{"compound": "cubic CsB₃H₃", "space_group": "Fm-3m", "system": "neutral hydrogen vacancy defect, 28-atom cell, μ_i = μ_i(pure element)", "method": "DFT (r2SCAN)", "formation energy [eV]": 2.19}